DFT results

| Compound | Space group | System | Functional | Remark | Result |
|---|---|---|---|---|---|
| RbCl$_4$F | C2/c, No. 15 | - | r2SCAN+rVV10 | - | E$_{hull}$ 36 meV per atom; cohesive energy per atom 2.26 eV per atom; ρ 2.59 g cm⁻³ |
| La$_5$Ru$_3$Zn$_2$ | I2$_1$3, No. 199 | - | DFT-r2SCAN | - | per-atom electron population of the occupied La(5d) states 2.3; barycentre of the filled part of the La 5d band referenced to the Fermi energy -1.90 eV; per-atom electron population of the occupied La(4f) states 0.2; barycentre of the filled part of the La 4f band referenced to the Fermi energy -1.48 eV; per-atom electron population of the occupied Ru(4d) states 7.5; barycentre of the filled part of the Ru 4d band referenced to the Fermi energy -1.86 eV |
| Tl$_2$CdF$_4$ | I4/mmm, No. 139 | - | r2SCAN shifted to the HSE06 gap | - | RI (long-wavelength limit) 1.81; clamped-ion dielectric permittivity ε(∞) 3.28; refractive index at a wavelength of 589 nm 1.85; long-wavelength birefringence 0.025; optical anisotropy Δn (589 nm) 0.027; Abbe number 28 |
| Tl$_3$Y$_3$NpS$_8$ | R-3m, No. 166 | - | DFT-HSE06 | - | calculated E$_g$^dir 2.01 eV |
| Li2YScTe4 | P2/m | - | r2SCAN+rVV10 | - | n-type DOS effective mass 1.1 mₑ; effective DOS N$_c$ (T = 300 K) 3.1e+19 cm⁻³; energy difference between the first and second conduction bands 0.02 eV; hole effective mass 0.50 mₑ; hole DOS mass m$_{dh}$ 1.1 mₑ; N$_v$ at 300 K 3e+19 cm⁻³ |
| AgHfSi$_2$O$_7$ | C2, No. 5 | - | DFT-r2SCAN | - | ΔE$_f$ -2.7 eV per atom |
| Na$_3$B$_5$O$_8$S | P2$_1$/c, No. 14 | - | DFT-r2SCAN | - | mean atoms-in-molecules (AIM) charge on Na 0.89 e; mean atoms-in-molecules (AIM) charge on B 2.39 e; mean atoms-in-molecules (AIM) charge on O -1.65 e; mean atoms-in-molecules (AIM) charge on S -1.45 e |
| Pd$_6$AgGa | P4/mmm, No. 123 | - | DFT-r2SCAN | - | mean atoms-in-molecules (AIM) charge on Pd -0.15 e; mean atoms-in-molecules (AIM) charge on Ag 0.16 e; mean atoms-in-molecules (AIM) charge on Ga 0.72 e |
| Y3Ir7Zn2 | R-3m | 193Ir Mössbauer spectrum | DFT-r2SCAN | - | site-averaged isomer shift δ$_{IS}$ (rel. to Ir metal) 0.86 mm/s |
| La$_4$IrIn$_2$ | C2/m, No. 12 | - | DFT-r2SCAN | - | C44 27.6 GPa; C55 11.3 GPa; C66 15.6 GPa; C15 -0.4 GPa; C25 -3.4 GPa; C35 -2.6 GPa |
| Ni$_4$Rh$_3$Ir | C2/m, No. 12 | - | DFT-r2SCAN | - | calculated VBM–CBM gap 0.0 eV |
| SrIrSi | P2$_1$3, No. 198 | - | DFT-r2SCAN | metallic, and in good metals electrons carry most of the heat | B/G 5.06; longitudinal speed of sound 3.93 km/s; S-wave velocity V$_S$ 1.55 km/s; Debye velocity 1.76 km/s; Debye temperature (Θ$_D$) 185 K; lower limit of lattice thermal conductivity 0.49 W/mK |
| Y$_2$SnSe$_4$ | Fd-3m, No. 227 | - | r2SCAN+rVV10 | - | n-type DOS effective mass 1.7 mₑ; effective DOS N$_c$ (T = 300 K) 5.4e+19 cm⁻³; energy difference between the first and second conduction bands 0.00 eV; hole effective mass 0.62 mₑ; hole DOS mass m$_{dh}$ 4.5 mₑ; N$_v$ at 300 K 2.4e+20 cm⁻³ |
| Ba$_2$ScCl$_7$ | P2$_1$, No. 4 | - | DFT-HSE06 | - | calculated E$_g$^dir 5.06 eV; calculated band gap including spin-orbit coupling 5.06 eV |
| Mg4IrPd3 | P4/mmm | 193Ir Mössbauer spectrum | DFT-r2SCAN | - | δ(Ir) relative to metallic Ir -0.33 mm/s |
| Cs$_2$USCl$_5$ | I4mm, No. 107 | - | r2SCAN+U | - | CBM effective mass 9.40 mₑ |